We ran rev-vdW-DF2 on CH3CH2OH* → CH3CH2O* + H* on Ru(0001) already carrying 9.8 × 10¹⁴ O adatoms/cm² (periodic surface cell of 1.02 square nanometres) (remark: this method missed its lab check on clean surfaces' barriers) and found that its Ea from the adsorbed reactant is 1.21 eV, its reverse activation barrier from the separately adsorbed products is 0.83 eV and its transition-state energy relative to that on the clean surface, both referenced to the gas phase is 0.16 eV.
When As on Ga's site with added H near the interface of Al2O3 on As-terminated In0.5Ga0.5As(001) (in the In0.5Ga0.5As, 5.5 Å away from interface 1 with Al2O3, top (001) face, arsenic termination) is calculated with HSE06 (remark: one site in one model; the passivant doesn't stay bonded at the defect; not checked against measurements), the Eb (>0 bound) vs. interstitial H at 9.1 Å in In0.5Ga0.5As, EF = E_VBM(In0.5Ga0.5As) is 0.32 eV, the E_bind(H) w.r.t. H_i 9.1 Å into In0.5Ga0.5As, positive if bound, EF = E_midgap of In0.5Ga0.5As is 0.63 eV and the Eb (positive = bound) vs. H_i at 9.1 Å depth in In0.5Ga0.5As, EF = E_CBM of In0.5Ga0.5As is 0.63 eV.
We ran r²SCAN+rVV10 on a gain peak (mostly the antisymmetric C-H stretch of CH3 bonded to Si) in the infrared difference spectrum (after less before, reacting groups only, field normal to the surface, 20 cm-1 line width) of the step SiMe2(NMe2)2 → SiMe2(NMe2)* + NMe2* on clean alpha-Al2O3 (0001) (slab model with a cell area of 1.4 nm²) (remark: not checked against measurements; other bonds also changed, which the equation doesn't show; the product may have lower forms) and found that its IR band strength gained per cell, quoted for a single line with the same peak height is 4.6 km/mol.
We ran HSE06 on r²SCAN geometries on Ga on Si's site at the C core of the 90° Shockley partial in SiC (space group F-43m) (Burgers vector 1/6⟨112⟩, line along ⟨110⟩, glide plane (111), core structure: glide set, with the double-period reconstruction, one defect per 12.3 Å of line) (remark: the same calculation in r2SCAN missed its lab check in Si) and found that its binding energy to the dislocation in charge state -1 (positive = attractive) is 0.53 eV and its binding energy to the dislocation in charge state 0 (positive = attractive) is 0.98 eV.
When an I atom (bonded to Si; accepting an H bond from O; one of 3 alike) of intact adsorbed SiI4 on amorphous HfO2 with 6.7 OH per nm² (coverage 0.84 per nm²) is calculated with PBEsol ΔSCF on r²SCAN+rVV10 geometries (remark: its lab check passed, but had no case like this; one small patch, and a learned potential made the glass; at best metastable, as a reacted form is lower), the BE(I 3d5/2) relative to E_vac of the surface prior to adsorption (single-line experimental calibration) is 623.33 eV.
We ran LAK on r²SCAN geometries on an O atom (bonded to 3 In; 2.78 Å from the defect) at an O vacancy holding two H (charge +2; as one H on metal and a hydroxyl; the missing O was bonded to 2 In and 1 Ga; nearest metals Ga at 1.9 Å, In at 2.2 Å, In at 2.2 Å, In at 3.4 Å and In at 3.7 Å) in amorphous indium-gallium oxide (2:1 In:Ga) (remark: such values missed their lab check; a learned potential made the glass) and found that its ¹⁷O NMR quadrupolar coupling parameter C_Q is 3.19 MHz.
When Tc incorporated on the Sn sublattice (Tc_{Sn}) in rutile SnO2 (space group P42/mnm) (charge +2, spin 1/2, about D2h symmetry, nucleus: Sn with 6 O at 2.04 to 2.17 Å, 3.76 Å from the atom with the most spin, mean of 4 alike) is calculated with DD-PBE0 on HSE06 geometries (remark: the isotropic part lacks core polarization), the isotropic component of the tin-119 hyperfine tensor is -56.8 MHz and the anisotropic ¹¹⁹Sn hyperfine coupling constant b (A∥ = a + 2b) is -4.50 MHz.
When an O atom (neighbours Ga at 1.84 Å (which has 5 O), Ga at 2.01 Å (6 O), In at 2.14 Å (5 O), In at 2.33 Å (5 O); 2.84 Å from the defect) at an O vacancy holding one H (charge +1; as H on metal; the missing O was bonded to 4 In; nearest metals In at 2.2 Å, In at 2.4 Å, In at 2.6 Å, In at 2.7 Å and Ga at 2.9 Å) in amorphous indium-gallium oxide (3:1 In:Ga) is calculated with LAK on r²SCAN geometries (remark: such values missed their lab check; a learned potential made the glass), the ¹⁷O NMR quadrupolar coupling parameter C_Q is 2.56 MHz and the electric-field-gradient (EFG) asymmetry η is 0.34.
When an interstitial Cr atom (Cr_{i}) in ceria (CeO2) is calculated with r²SCAN with HSE06 band edges (remark: a lower state may be missing; less sure for a partly filled d or f shell; r2SCAN misplaces the host's 4f levels; an unsure finite-size correction; a charge may not be stable; the host's gap may be too narrow), the (6+/5+) transition level above the valence band is 0.42 eV, the (6+/5+) transition level below the conduction band is 3.21 eV, the (5+/4+) transition level above the valence band is 0.61 eV and the (5+/4+) transition level below the conduction band is 3.02 eV.
When Li on Ga's site next to Zn on Ga's site in beta-Ga2O3 (space group C2/m) (charge 0, spin 1/2, on the Ga site with 4 O at a mean 1.84 Å and the Ga site with 4 O at a mean 1.84 Å, about C1 symmetry, nucleus: Ga with 4 O at 1.83 to 1.86 Å, 3.2 Å from the atom with the most spin) is calculated with DD-PBE0 on HSE06 geometries, the CQ(⁶⁹Ga) is -15.4 MHz and the Voronoi spin population of the atom is -0.003 electrons.
When an O atom (bonded to 2 In and 2 Ga; 2.81 Å from the defect) at an O vacancy with one H 2.1 Å away (charge -1; as H on metal; the missing O was bonded to 1 In and 2 Ga; the metals nearest to the vacant site are Ga at 1.6 Å, Ga at 1.6 Å, In at 2.3 Å, Ga at 3.5 Å and Ga at 3.8 Å) in amorphous In-Ga-Zn oxide (In:Ga:Zn = 2:3:1) is calculated with r2SCAN (remark: not checked against measurements; a learned potential made the glass; metals trap two of the electrons, and in HSE06 such forms are almost never as stable as charge +1; without the cell's charged background, about 0.2 eV higher per unit of positive charge; with the core hole its sign may differ), the O 1s binding energy shift in the initial-state approximation, relative to the O mean in the pristine film is -0.12 eV and the initial-state ΔBE(O 1s) vs. the same atom without the defect is 0.02 eV.
We ran HISS on a H–H defect pair (H_{i}–H_{i}) in β-Si3N4 (total magnetic moment 1 μB for q = -1 and 0 μB for q = -2, metastable configuration at q = -1) (remark: one charge is never the lowest (negative U); the pair isn't bound at some charges; such barriers missed their lab check, and real ones can be far lower) and found that its classical barrier for electron capture at charge state -1 (configuration-coordinate diagram) is 0.38 eV and its Marcus activation energy for electron capture by the defect in charge state -1 is 0.74 eV.
We ran r²SCAN on HSE06 geometries on Cl on O's site next to Y on Zr's site in monoclinic ZrO2 (space group P21/c) (charge -1, spin 1/2, on the O site with 3 Zr at a mean 2.09 Å, about C1 symmetry, nucleus: Zr with 7 O at 2.06 to 2.29 Å, 5.56 Å from the atom with the most spin) (remark: hardly checked against measurements for such a metal; the orbital term is left out, and may be large; the isotropic part lacks core polarization; in a test radical the isotropic part was over 25% off the all-electron value) and found that its ⁹¹Zr anisotropic hyperfine coupling constant b (A∥ = a + 2b) is 0.36 MHz.
When BP (F-43m) with a substitutional silicon concentration of 1.3×10²¹ cm⁻³ (3.12% of the boron sublattice) (non-SOC calculation, ordered array of neutral impurities, host at its undoped r2SCAN lattice constants) is calculated with r2SCAN (remark: not checked against measurements), the Fermi energy above the conduction band edge for jellium doping of the pure host to the same electron density is 0.305 eV.
When the aqueous cleavage of the Ga-N bond of Ga(NH2)2(NH3)-NHGa(NH2)2(NH3) (a cluster model of GaN) by H3PO4 (3 further explicit waters, etchant at 1 mol/L, a path on which the metal first binds the new group) is calculated with PBE0-D3(BJ)/SMD//B3LYP-D4 (remark: this method missed its lab check; includes the metal's uptake of water; the metal may hold too few waters; forms with a further bridge, which can be much lower, were left out), the relative Gibbs energy of the pre-reactive complex (25 °C, separated reactants as zero) is -244.0 kJ mol⁻¹, the Gibbs energy of activation Δ‡G for TS1 measured from the isolated reactants (formation of the Ga-O bond, 25 °C) is -223.7 kJ mol⁻¹, the ΔG(INT) relative to isolated reactants (bond unbroken, new metal-bound group other than H₂O, T = 25 °C) is -272.9 kJ mol⁻¹, the Gibbs free energy change ΔG on going from the separated reactants to the second TS (Ga–N scission) at 25 °C is -233.6 kJ mol⁻¹ and the Gibbs free energy of the product complex relative to the separated reactants at 25 °C is -272.3 kJ mol⁻¹.
When wurtzite AlN co-doped with 25% Mg and 25% Hf on the cation sublattice, with the dopants forming complete columns along the c axis (stress: 0, cell: Al24Mg12Hf12N48, polarization reversal path: lowest found without constraints, formula units switched: 48) is calculated with r²SCAN+rVV10, the transition-state volume per cation is 22.93 Å3, the lattice parameter ratio c/a of the transition-state structure is 1.318 and the computed bandgap energy (at the transition state) is 2.4 eV.